Calculated properties

formula & system & method & remark & potential energy of interaction with the atoms 0.9 Å apart [eV] \\
\hline
isolated neutral C–Zr atom pair & zero of energy at infinitely separated atoms, lowest electronic state obtained & scalar-relativistic CCSD(T) & not checked against measurements; less sure, as one determinant describes the pair poorly & 63.00 \\